* rhombohedral magnesium titanium bromide (MgTiBr6) (space group #148): WC formation energy per atom -1.48 eV per atom
* Fe2AlB2 MAB phase, spins up-up-down: GGA-PBEsol (remark: doubtful) total energy with respect to the ferromagnetically initialised state 35.65 meV per Fe atom
* orthorhombic sodium silver oxide (NaAgO2) (space group #47): evGW@r²SCAN theoretical band gap 2.71 eV
* tetragonal titanium oxide (Ti4O5) (space group #87), +2% uniaxial strain along [001]: GFN1-xTB (tight binding) average DOS within approximately ±0.2 eV of the Fermi level 2.201 states/eV per atom, strain energy per atom 0.982 meV atom⁻¹, applied uniaxial stress (σ > 0 for tension) 1.469 GPa
* orthorhombic N1 O2 Sr1 Ta1 (space group #46), -1.5% biaxial strain in the (001) plane: CAM-B3LYP theoretical Eg (direct) 4.562 eV [measured: unstrained N1 O2 Sr1 Ta1 (perovskite, I4/mcm): optical gap = 2.1 eV (powder, from absorption onset wavelength, diffuse reflectance)]
* cubic lanthanum titanium oxide (La3TiO) (space group #221): r²SCAN (remark: doubtful: it includes the strain energy of another functional's geometry) formation energy per atom -1.07 eV per atom
* rhombohedral C1 Pb8 Si7 (space group #160): r²SCAN average DOS within approximately ±0.4 eV of the Fermi level 0.183 states/eV per atom
* tetragonal intermetallic Ru2Co3PtAl6 (space group #123): GGA-PBEsol (remark: without LO-TO splitting) ω_max(Γ) 395 cm⁻¹
* rhombohedral tin beryllium sulfide (SnBeS2) (space group #166), at 1.5 GPa: HSE03 theoretical band gap 0.00 eV
* tetragonal intermetallic MnCo5Ga2 (space group #139): PBEsol+SOC theoretical band gap 0.00 eV
* CaRuCuSi2 (space group I-4m2): GGA-PBEsol lowest optical phonon frequency at Γ (imaginary shown as negative) 160.5 cm⁻¹
* Ba2CaNbO6 (space group C2/m): r²SCAN average DOS within approximately ±0.2 eV of the Fermi level 0.931 states/eV per atom
* AlB2-type TiB2 (space group #191): GGA-PBEsol formation energy per atom -1.12 eV per atom [measured: formation enthalpy = -315.9 kJ/mol (hexagonal, 298 K)]
* orthorhombic Cl3 O1 P1 (space group #31), at 3 GPa: HSE06+D3 theoretical band gap 6.42 eV
* monoclinic Hg3 Pb2 S2 Te3 (space group #8), on the lattice of Cd2Hg3S2Te3: B3PW91 theoretical Eg (direct) 1.194 eV
* orthorhombic lanthanum tantalum oxide (LaTaO4) (space group #61), +2.4% biaxial strain in the (001) plane: r²SCAN+SOC mh* (harmonic average over directions) 0.937 mₑ, strain energy per atom 14.25 meV atom⁻¹, half-trace of the in-plane stress tensor (compression negative) 6.532 GPa